First-principles data

formula, symmetry, system, theory, work function Φ [eV]
Mg2VB5, Cmcm, (131) surface, r2SCAN meta-GGA, 4.19
tetragonal Lu5Ag2Sb(001) surface, "I4/mcm, tetragonal", -, r2SCAN+rVV10, 3.81
Ti2Si3S, Cmcm, (010) surface, r2SCAN meta-GGA, 5.20
tetragonal FePd7(114) surface, "I4/mmm, tetragonal", -, r2SCAN meta-GGA, 5.03